Computed values

According to DFT-PBEsol, a sheet of CrOCl has a net magnetization of 1.00 μB/atom.

According to r2SCAN+rVV10, a FeB-type SiTi(1 0 0) slab (space group Pnma, orthorhombic) (t_film = 16.3 Å) has an electronic density of states near the Fermi level (within about 0.2 eV) of 0.445 states/eV per atom.

According to MACE-MPA-0 (machine-learned potential), AlFeMo (space group I4mm, tetragonal) has an incompressibility of 212 GPa.

According to PBE+D4, an Al₅As₃P₂(112̄0) slab (space group R3m, rhombohedral) (t_film = 6.0 Å) has an ionisation energy of 5.33 eV.

According to HSE06@PBE, MgPbSSe (space group R3m, rhombohedral) has a calculated band gap of 1.22 eV.

According to PBE+D3(BJ), S₃SnTeTi (space group P3m1, trigonal) (-0.5% biaxial strain in the (0001) plane, indexed on the ordered cell) has an electronic density of states near the Fermi level (within about 0.4 eV) of 0.217 states/eV per atom.

In the lab, CdS (P63mc) shows a longitudinal speed of sound of 4.5 km/s (300 K), a transverse speed of sound of 1.8 km/s (300 K) and a Debye temperature of 215 K (from elastic constants, low-temperature limit, T = 0). According to RPBE, zinc-blende CdS has an isotropic aggregate V_P of 4.042 km/s, an aggregate shear-wave velocity V_S of 2.012 km/s and a Debye temperature derived from elastic moduli of 223.5 K.

According to DFT-PBEsol, chalcopyrite CdP₂Sn has a volume per atom of 25.1 Å³ per atom.